Formula; Space group; Case; Theory; Remark; Result
wurtzite AlN; P63mc; Ga on Al's site next to interstitial N, charge -3, C1 but nearly Cs symmetry; PBEsol at r2SCAN's lattice; -; bond length N-Al (the shortest at the defect) 1.795 Å
rhombohedral lanthanum aluminate; -; (N_O + Hf_Al) complex, q = 0, point group C1; RPBE at r2SCAN's lattice; the structure changed as it relaxed; bond length N-Al (at the defect) 1.861 Å